PBEsol (partly with r²SCAN force constants) + T-matrix and Boltzmann transport gives the point defect Zn_Al in wurtzite AlN in P6₃mc (charge -1, no free-carrier scattering, 1e20 defects/cm³, 300 K, relaxation-time approximation) (remark: the same calculation in r2SCAN missed its lab check on dopants that give free carriers; the defect's scattering is probably a little low) a frequency below which phonons contribute 50% of κL of 3.3 THz and a phonon MFP Λ at κ_cum/κL = 50% of 330 nm.

RPBE predicts that a fully strained (unrelaxed in-plane) epitaxial Co layer on Re(0001) (remark: the same calculation in r2SCAN+rVV10 missed its lab check on wetting) has a ΔE per atom for adding monolayer 1 from unstrained bulk metal (< 0 for wetting) of 0.04 eV, an energy cost per atom of growing monolayer 2 from strain-free bulk metal of 0.20 eV, an energy cost per atom of growing monolayer 3 from strain-free bulk metal of 0.24 eV, a Δγ = (EML/sub − E_sub − N E_bulk)/A of 0.08 J m⁻², a monolayer binding energy per adatom, relative to atoms in vacuum, for the first ML (> 0 if bound) of 4.32 eV and an E_buried − E_overlayer per film atom, for the first monolayer under the top substrate layer of 0.51 eV.

r²SCAN with HSE06 band edges predicts that Cr on Hf's site in HfO2 in Pca21 (remark: a further charge may be stable; this method missed its lab check) has a q_max (stable charge states) of 2 e.

r²SCAN-D4//PBE0-D3(BJ) gives the gas-phase reaction TiCl3(OiPr) → TiHCl3 + Me2CO (remark: not checked against measurements; the saddle lies below the separated products; a structure keeps a stray imaginary mode) a one-step activation enthalpy at 298 K of 206.5 kJ/mol.

r²SCAN+rVV10 with HSE06 band edges predicts that interstitial N in α-GeTe in R3m (remark: a charge may not be stable; a lower state may be missing; spin-orbit coupling matters here, and is left out; this method missed its lab check) has a (3-/-) thermodynamic transition level above the valence band edge of 0.47 eV and a (3-/-) thermodynamic transition level below the conduction band edge of 0.25 eV.

ωB97M-V//ωB97X-D3(BJ) predicts that gaseous TiI (name: titanium monoiodide) has a positive-ion energy change on relaxing from the neutral's geometry of -0.06 eV and a change in anion energy upon geometry optimization from the neutral structure of -0.11 eV.

LAK on r²SCAN geometries predicts that an O atom (bonded to 3 Ga; to 4 Ga without the defect; 3.15 Å from the defect) at an O vacancy holding two H (charge 0; as two H on metals; the missing O was bonded to 1 In and 3 Ga; nearest metals Ga at 2.1 Å, Ga at 2.1 Å, In at 2.3 Å, Ga at 2.8 Å and In at 3.5 Å) in non-crystalline In-Ga oxide of metal composition In:Ga = 1:5 (remark: such values missed their lab check; a learned potential made the glass) has a C_Q (e²qQ/h) of ¹⁷O of 4.35 MHz.

scalar-relativistic PBE0 predicts that a neutral Li atom interacting with a neutral Rh atom in vacuum (lowest electronic state found, relative to the separate atoms) (remark: not checked against measurements) has a pair potential V(r) at r = 0.8 Å of 59.15 eV, a pair potential V(r) at r = 0.9 Å of 35.46 eV, a pair potential V(r) at r = 1 Å of 21.10 eV, a pair potential V(r) at r = 1.1 Å of 12.50 eV, a pair potential V(r) at r = 1.2 Å of 7.421 eV and a pair potential V(r) at r = 1.3 Å of 4.446 eV.

optB88-vdW//r²SCAN+rVV10 predicts that the reaction Mo(cht)(CO)3 → C10H7MoO3* + H* (by C-H scission, on the surface's metal atoms; Mo(cht)(CO)3 = tricarbonyl(cycloheptatriene)molybdenum) at a full inhibitor layer of acetic acid (bound by AcOH → C2H3O2* + ½ H2; 5.6 per nm²) on clean TiN(100) surface (1.78 nm² cell) (remark: not checked against measurements; from a constrained structure, not a true saddle) has a saddle-point energy relative to the isolated reactants of 3.31 eV, an Ea from the adsorbed state of 4.05 eV and a change in transition-state energy on inhibition, inhibited minus uninhibited, most favourable site on each surface of 3.76 eV.

ωB97X-D3(BJ) predicts that the gas-phase addition TS for MoO₂Br₂ + CH₄ → Mo(CH₃O)(OH)Br₂ (singlet path) has a magnitude of the imaginary wavenumber of 732 1/cm, a length of the extra molybdenum-carbon bond connecting the two reaction partners of 3.21 angstrom, a bond order (Mayer) of the additional Mo···C bonding interaction between the reactants of 0.30 and a Hirshfeld fragment charge (first reactant) of -0.16 e.

CCSD(T)//ωB97X-D3(BJ) predicts that the gas-phase dissociation AlEt2Cl → AlEt2 + Cl (remark: not checked against measurements) has a bond dissociation energy at 0 K of 5.27 eV.

r²SCAN+rVV10 predicts that one K atom on a free-standing pristine TiS₂ monolayer with the octahedral 1T structure (where it lands) has a QB(K) of 0.90 e, a Hirshfeld spin moment of K of 0.00 μB, a N↑ − N↓ of 0 μB and a d_min(K–S) of 3.06 angstrom.